DFT results

formula, symmetry, functional, result
Sr2NiPuO6, P21/c, r2SCAN+U, magnetic moment at the Ni site 1.61 Bohr magnetons; magnetic moment at the Pu site 2.32 Bohr magnetons
Cs4Sm3TmSe8, "R-3m, rhombohedral", r2SCAN+rVV10, E_f -2.03 eV per atom
Ba2Mg3Ag2, C2/m, DFT (r2SCAN), Ba 5d partial density of states at the Fermi level per eV per Ba atom 1.05; Ag 4d partial density of states at the Fermi level per eV per Ag atom 0.029
BaYInBr6, "P-31c, trigonal", r2SCAN+rVV10, magnitude of e²qQ/h at the Br site 66.5 MHz; max. NQR freq. (Br) 38.1 MHz
Ca5Mg, "P4/mmm, tetragonal", DFT (r2SCAN), imaginary part of the interband dielectric function at 0.5 eV 59; imaginary part of the interband dielectric function at 0.75 eV 31; imaginary part of the interband dielectric function at 1 eV 17; imaginary part of the interband dielectric function at 1.25 eV 9.6; imaginary part of the interband dielectric function at 1.5 eV 5.5; imaginary part of the interband dielectric function at 2 eV 3.7
Sc3TiRh4, "P4/mmm, tetragonal", DFT (r2SCAN), "resistivity × MFP, worst axis 16.9 ×10⁻¹⁶ Ω m²"
Pd5Pt6Al, "Immm, orthorhombic", DFT (r2SCAN), V/N 14.9 A^3/atom
RbBaVS4, P21/m, r2SCAN+rVV10, B0 19 GPa